DFT results

* initially bare InP(110) surface at HCl coverage of 6.1 nm⁻², 1.47 nm² cell: r2SCAN+rVV10 (remark: a rebuilt layer, which a real surface needn't reach; from a provisional projection) mean ICOHP of the intact back bonds to P before the modification (surface In bonded to 1 Cl of the added atoms) -4.67 eV, mean ICOHP of the intact back bonds to P after the modification (surface In bonded to 1 Cl of the added atoms) -4.52 eV